DFT results

Calculations on a V_As–Cl pair near the Al2O3/In0.5Ga0.5As(001) heterointerface, cation-terminated substrate (2.0 Å inside In0.5Ga0.5As from interface 1, the cation-terminated top In0.5Ga0.5As (001) surface capped by Al2O3) with TASK (remark: one site in one model; a metastable level in HSE06; the same calculation in HSE06 missed its lab check) yield a thermodynamic charge transition level ε(+1/0) referenced to the In0.5Ga0.5As valence band maximum of 0.07 eV.